Calculated properties

1. ordered PdIn₀.₅Al₁.₅ [#42]: vdW-DF-cx density of states within about 0.2 eV of the Fermi level 0.405 states/eV per atom
2. HfNb₂WN₄ [#25]: DFT (PBEsol) density of states within about 0.2 eV of the Fermi level 0.206 states/eV per atom
3. BaSrCrBiSe6 [F-43m]: LDA+U density of states within about 0.2 eV of the Fermi level 0.610 states/eV per atom, spin polarisation near the Fermi level -4.42 %, largest spin moment on one atom 3.121 μB
4. RhCd₂ [#123], -0.8% equibiaxial strain in (001): r2SCAN meta-GGA density of states within about 0.2 eV of the Fermi level 0.312 states/eV per atom, mean Fermi velocity 8.270 10⁵ m/s